r2SCAN meta-GGA run on Sr2MnPt4Ga3 (P-4m2) finished: shortest Pt–Ga bond length = 2.55 Å, shortest Mn–Pt bond length = 2.59 Å, shortest Sr–Pt bond length = 3.26 Å
r2SCAN meta-GGA run on orthorhombic Ti6Mn5Rh (Immm, #71) finished: shortest Ti–Mn bond length = 2.55 Å, shortest Ti–Rh bond length = 2.64 Å
r²SCAN+U+rVV10 run on RbTlMnBr6 (P-31c) finished: shortest Mn–Br bond length = 2.48 Å, shortest Tl–Br bond length = 3.33 Å, shortest Rb–Br bond length = 3.36 Å
r²SCAN+rVV10 run on orthorhombic SrBiSe3 (P2_12_12_1, #19) finished: shortest Se–Se distance = 2.44 Å, shortest Bi–Se bond length = 2.66 Å, shortest Sr–Se bond length = 3.07 Å
r2SCAN meta-GGA run on orthorhombic Y2Zn5Ga3 (Ibam, #72) finished: shortest Zn–Ga bond length = 2.39 Å, shortest Zn–Zn distance = 2.50 Å, shortest Y–Ga bond length = 3.12 Å
r2SCAN meta-GGA run on tetragonal MnRh5S (P4/mmm, #123) finished: shortest Rh–S bond length = 2.37 Å, shortest Mn–Rh bond length = 2.71 Å, shortest Rh–Rh distance = 2.71 Å
r²SCAN+rVV10 run on orthorhombic Rb2NiPt2Se4 (Fmmm, #69) finished: shortest Ni–Se bond length = 2.33 Å, shortest Pt–Se bond length = 2.46 Å, shortest Rb–Se bond length = 3.57 Å
r²SCAN+rVV10 run on monoclinic Fr2Hg3Po2 (C2/m, #12) finished: shortest Hg–Hg distance = 2.76 Å, shortest Hg–Po bond length = 2.98 Å, shortest Fr–Hg bond length = 3.80 Å
r2SCAN meta-GGA run on RhPd2PtGe2 (Pmc21) finished: shortest Pt–Ge bond length = 2.44 Å, shortest Pd–Ge bond length = 2.47 Å, shortest Rh–Ge bond length = 2.49 Å
r2SCAN meta-GGA run on hexagonal Sr2Zn3In6 (P-62m, #189) finished: shortest Zn–In bond length = 2.68 Å, shortest Sr–In bond length = 3.46 Å
r2SCAN meta-GGA run on rhombohedral Y4PdAg2Ga (R-3m, #166) finished: shortest Y–Pd bond length = 3.04 Å, shortest Y–Ag bond length = 3.05 Å, shortest Y–Ga bond length = 3.12 Å
r²SCAN+rVV10 run on monoclinic CsCd3Br7 (C2/m, #12) finished: shortest Cd–Br bond length = 2.67 Å, shortest Cs–Br bond length = 3.48 Å